| Crystal | Symmetry | Theory | Result |
|---|---|---|---|
| Hf2Na6O7 | P-1, triclinic | DFT-r2SCAN | first-neighbor distance r(Hf–O) 2.00 angstrom; first-neighbor distance r(Na–O) 2.21 angstrom |
| C12H14Br2CdN2 | P21/c, monoclinic | r2SCAN+rVV10 | first-neighbor distance r(H–C) 1.08 angstrom; first-neighbor distance r(N–C) 1.34 angstrom; first-neighbor distance r(C–C) 1.38 angstrom; first-neighbor distance r(N–Cd) 2.39 angstrom; first-neighbor distance r(H–Br) 2.62 angstrom |